Calculated properties

Formula; Symmetry; Method; Density of states N(E) averaged over approximately EF ± 0.2 eV [states/eV per atom]; Spin polarization around the Fermi energy [%]; Maximum atom-resolved spin moment [μ_B]
AuBaCoP; P4/nmm, No. 129; r²SCAN; 0.551; 19.06; 0.545